Calculated properties

InPS2Se2 (P1) was studied in r2SCAN meta-GGA, where its calculated E_g^dir equals 2.526 eV.
ordered Ta1.5Nb0.5O5 (P1) (under uniaxial strain of +1.5% in the [100] direction) was studied in GW (G0W0 from PBEsol), where its calculated E_g^dir equals 4.566 eV.
Within r2SCANh, SnC (R3m) is found to have a calculated E_g^dir of 1.647 eV.
ordered In0.5Al0.5Se (I-42d) (at p = 1 GPa) was studied in mTASK, where its calculated E_g^dir equals 2.934 eV.
Within HSE06+D3(BJ), C10H10Br4N2Pt (C2/m) is found to have a calculated E_g^dir of 1.807 eV.
Within HSE06+D3, C5H9NO6S (P-1) (under uniaxial strain of +1.5% in the [001] direction) is found to have a calculated E_g^dir of 4.687 eV, a ΔE vs. the undeformed cell of -0.052 meV per atom and a stress along the uniaxial loading direction (positive for tension) of 0.387 GPa.
Pb3Zn3S2Se4 (P3m1) was studied in SCAN0, where its calculated E_g^dir equals 2.093 eV.
Within HSE06 hybrid DFT, Mg3SnSeTe3 (R3m) is found to have a calculated E_g^dir of 1.541 eV.